Calculated properties

Cs2CaI2Cl2 in I4/mmm by HSE06 (remark: doubtful: it includes the strain energy of another functional's geometry) → mixing energy relative to Cs2CaI4 and Cs2CaCl4 in the I4/mmm structure 64.74 meV/atom